DFT results

[hybrid DFT (HSE06)] 4H-SiC (P63mc), Cl on C's site next to interstitial F, in its lowest form at each charge (remark: its two charges lie on unlike sites or axes; not checked against measurements): (2+/+) level relative to the valence band maximum = 2.25 eV, pressure coefficient of the (+2/+1) transition level relative to the valence band maximum = 9 meV/GPa, pressure coefficient of the depth of the (+2/+1) charge transition level below the conduction band edge = -7 meV/GPa
[PBEsol + Landauer transport] Al solutes at the symmetric Σ11 (113)[1-10] tilt boundary in fcc Rh, substituting for Rh, 8.35 solute atoms per nm² (remark: the same calculation in r2SCAN missed its lab check on pure metals' clean boundaries; may not be converged): change in specific resistance relative to the clean grain boundary = 0.421 fΩ m², resistance-area product = 0.622 fΩ m², average reflection probability R = 59.3 %, Landauer conductance per unit cross-sectional area = 0.9535 ×10¹⁵ S/m²
[DFT (LDA)] an SnS-type monolayer of SnS, uniform polarization reversal at fixed lattice (remark: not checked against measurements): switching barrier E_b = 0.76 meV per 4-atom cell
[rev-vdW-DF2] Ta(CH3OH)(CH3O)2(NH2) adsorbate on an ε-TaN(10-11) slab with N termination: net atoms-in-molecules (AIM) charge of the adsorbate = -0.26 e, work function change upon adsorption at one adsorbate per 1.12 nm² = -1.49 eV, highest harmonic vibrational frequency of the adsorbate = 3427 cm-1
[DFT (r2SCAN)] amorphous In-Zn oxide (In:Zn = 2:1), O atom (bonded to 4 In; 2.69 Å from the defect) at an O vacancy holding two H (charge +2; as one H on metal and a hydroxyl; the missing O was bonded to 4 In; nearest metals In at 2.1 Å, In at 2.2 Å, In at 2.7 Å, In at 3.1 Å and In at 3.5 Å) (remark: not checked against measurements; a learned potential made the glass; without the cell's charged background, about 0.2 eV higher per unit of positive charge; with the core hole its sign may differ): initial-state contribution to the O 1s binding energy shift from the average over O atoms in the defect-free film = -0.33 eV, initial-state oxygen 1s core-electron binding energy minus that of the same atom without the defect = 0.14 eV
[PBE0-D3(BJ)] gas-phase reaction [Al(OtBu)3]2 → 2 Al(OtBu)3 (remark: not checked against measurements): ΔH_298K of dissociation = 281.8 kJ/mol, molar reaction entropy Δ_rS_m at 298 K and 1 bar = 234 J/(mol K)
[HSE06 ΔSCF on r²SCAN+rVV10 geometries] hydrogen-passivated Si(100)-2×1 surface with a single H on every dimer atom, C atom (in C8H11O2Si; bonded to 3 H and O; one of 2 alike) of the adsorbed product of the step Si-H* + SiPh(OMe)3 → Si-SiPh(OMe)2* + MeOH, coverage 0.85 per nm² (remark: not checked against measurements; the product may have lower forms): core-level C 1s binding-energy shift (relative to C bonded to 3 H and O in gaseous SiPh(OMe)3) = -0.99 eV
[scalar-relativistic r²SCAN] C–Rh pair (neutral atoms, isolated), lowest electronic state found: ΔE from the lowest to the next-lowest electronic configuration found at R = 0.15 Å = 0.43 eV, ΔE from the lowest to the next-lowest electronic configuration found at R = 0.2 Å = 0.47 eV, ΔE from the lowest to the next-lowest electronic configuration found at R = 0.25 Å = 0.19 eV, ΔE from the lowest to the next-lowest electronic configuration found at R = 0.3 Å = 0.03 eV, ΔE from the lowest to the next-lowest electronic configuration found at R = 0.35 Å = 0.39 eV, ΔE from the lowest to the next-lowest electronic configuration found at R = 0.4 Å = 0.78 eV
[r²SCAN+rVV10] a single Ir adatom on Ir(111) with Al in a quarter of its top layer (remark: this method missed its lab check on metal adatoms; the added element's arrangement is assumed): energy change on adsorbing an isolated atom on the surface (negative if bound) = -5.734 eV
[hybrid DFT (HSE06)] V_O + S near the interface of a-HfO2 on a-In2O3, 1.0 Å into the amorphous HfO2 from interface 1 (remark: one site in one model; one charge is only metastable; this method missed its lab check): defect level (+2/+1) above E_V of a-In2O3 = 2.88 eV
[HISS] molecular O2 trapped interstitially in an amorphous In/Ga/Zn oxide, In:Ga:Zn = 2:1:2, at a site beside a void where it rests at charge 0 as a triplet O2 molecule, with O bonded to Zn at 2.35 Å, and O bonded to In at 2.56 Å (remark: a learned potential made the glass; not checked against measurements, and a related check on crystals missed; one site in one model): (0/2−) level's depth below the conduction band minimum = 0.90 eV, (0/−) level's depth below the conduction band minimum = 0.97 eV, (−/2−) level's depth below the conduction band minimum = 0.82 eV
[ωB97M-V//ωB97X-D3(BJ)] gas-phase dissociation CHF2CF2CHF2⁻ (in loosely held pieces) → CHF2CF2 + CHF2⁻, parent molecule: 1,1,2,2,3,3-hexafluoropropane (remark: not checked against measurements; the ion is at best metastable): dissociation energy at 0 K = 3.15 eV
[rev-vdW-DF2] R-type WSe2 homobilayer switching from AbA BcB to AbA CaC stacking by interlayer sliding, under a vertical pressure of 4 GPa, sites lettered from the bottom, anions in capitals (remark: not checked against measurements; sensitive to the choice of valence shells): energy barrier to lateral sliding of the layers = 41.88 meV per unit cell, sliding barrier per area ΔE/A = 4.444 meV/Å², peak shear stress between the layers = 1172 MPa
[r²SCAN+rVV10] hexagonal wurtzite ZnO, stress-free, uniform polarization reversal through the layered hexagonal structure: P_s = ΔP/2 along the c axis = 85.4 μC/cm2, mean distance moved by the anions relative to the cations = 1.251 Å, average dynamical charge per anion along the switching path = -2.00 e
[one-shot HSE06 on r²SCAN+rVV10 orbitals and geometries] unsupported (011) nanosheet comprising 8 cationic layers of orthorhombic Pca21-ZrO2, polar axis c, with 3 H2O taken up on each face and 1 × (H⁺ taken off on the positive face and H⁺ added on the negative face) per 38 Å² cell (remark: not checked against measurements; some molecules are loosely bound and turn easily; sensitive to the arrangement of H; the k-mesh can miss a band edge): ionization energy I at the face with positive polarization charge = 7.25 eV, ionisation energy at the polarisation's negative face = 7.47 eV, EA (positive polar face) = 1.55 eV, electron affinity (EA) on the face with negative polarisation charge = 1.77 eV, theoretical bandgap energy (counting any surface states) = 5.70 eV
[RPBE//r²SCAN+rVV10] bare Ru(0001), reaction MoOCl4 → MoOCl3* + Cl* (dissociative adsorption), 1.01 nm² cell (remark: not checked against measurements; other bonds change too): reaction energy ΔE, separated reactants → product = -2.80 eV
[r²SCAN+SOC + Boltzmann transport with a constant mean free path] AlB2-type zirconium diboride, r2SCAN structure (remark: the same calculation in r2SCAN missed its lab check): low-field ordinary Hall constant at 295 K for a field applied along the a direction (positive if hole-like) = -19.3 ×10⁻¹⁰ m³/C, initial slope dρ_H/dB of the ordinary Hall resistivity at 295 K for B ∥ c (negative if electron-like) = -12.3 ×10⁻¹⁰ m³/C, ordinary ⟨R_H⟩ (295 K, B → 0, orientation average) = -17.0 ×10⁻¹⁰ m³/C
[transition-state theory on HSE06-D3(BJ)//r²SCAN+rVV10 (no better than guessing on published processes)] dimerized Si(100) (2×1) with one Si-H bond on every dimer atom vs. a-SiO2 with [OH] = 4.1 nm⁻², initial uptake of tricarbonyl(trimethylenemethane)ruthenium after the inhibitor trimethoxy(propyl)silane (100 Pa; a full layer wherever it stays), precursor at 10 Pa (remark: r2SCAN+rVV10 missed its lab check on sticking probabilities; first steps on ideal surfaces, not a film's selectivity; one patch of a glass that a learned potential made; the reference surface relaxed to a lower form; the slab has a lower form; this approach missed its lab check on selectivity; uptake on H-terminated Si is rough): log10 uptake rate ratio (H-terminated Si/SiO2) at 150 °C = -9.4
[ωB97X-D3(BJ)] the transition state of the gas-phase abstraction SnCl4 + H → SnCl3 + HCl, doublet path: Sn-Cl distance (breaking bond) = 2.38 Å, MBO of the breaking Sn–Cl bond = 0.82, length of the developing hydrogen–chlorine bond = 1.72 Å, Mayer bond order of the forming H-Cl bond = 0.28
[r²SCAN with semicore states] low-density non-crystalline InGaZnO4 (mass density 5.53 g/cm³), In atom (bonded to 5 O at 2.07 to 2.19 Å), defect-free, quenched sample 3 (remark: such values missed their lab check, which had only other elements; a learned potential made the glass): nuclear quadrupole interaction constant C_Q(¹¹⁵In) = 217 MHz
[optB88-vdW//rev-vdW-DF2] HCHO(ads) on Mo(110) (remark: the same calculation in rev-vdW-DF2 missed its lab check): surface binding energy of the adsorbate, E_b (negative if bound) = -2.33 eV, formation energy taking CH4(g), H2O(g) and H2(g) as reference states = -0.07 eV
[r²SCAN+rVV10] a 5-atom Cu cluster on hydroxylated α-Al2O3(0001), with 15.3 bridging OH per nm², lowest form found, unreacted with the surface (remark: this method missed its lab check): E_b = [n E_adatom/slab − E_cluster/slab − (n − 1) E_slab]/n = 1.24 eV, E_detach (one atom to an isolated adatom) = 1.62 eV, per-atom energy with the bulk metal as zero = 1.79 eV, binding energy per atom relative to free atoms (positive = bound) = 2.35 eV, fragmentation energy, N → 3 + 2 atoms, both fragments adsorbed = 1.83 eV
[PBEsol + dilute-defect thermodynamics] tetragonal Al3Ta (tantalum trialuminide) (I4/mmm), point defect Vac_Al, site of multiplicity 4 and symmetry -4m2, D022 structure (remark: the same calculation in r2SCAN missed its lab check on diffusion in compounds): effective formation energy at 300 °C in the stoichiometric crystal = 2.05 eV, E_f^eff (300 °C, 0.2 at.% excess Al) = 2.48 eV, E_f^eff (300 °C, 0.2 at.% excess Ta) = 1.73 eV
[r²SCAN molecular dynamics] rearranged form of amorphous SiO2 with F, one impact of a neutral 15 eV Ar atom, incident along the normal, aimed at a point 0.1 Å from the highest Si atom, on a line that passes 0.89 Å from F 0.8 Å above the top and 0.10 Å from Si 0.4 Å below the top, slab at 0 K, depths below the host's highest atom, negative above it (remark: the total energy wasn't well conserved; one trajectory, not a mean; a learned potential made the glass): kinetic energy of the projectile at t = 1.3 fs = 15.01 eV, kinetic energy of the projectile at t = 8.9 fs = 14.90 eV, kinetic energy of the projectile at t = 16.7 fs = 13.53 eV, kinetic energy of the projectile at t = 25.5 fs = 7.71 eV, kinetic energy of the projectile at t = 39.3 fs = 3.11 eV, kinetic energy of the projectile at t = 65.9 fs = 1.16 eV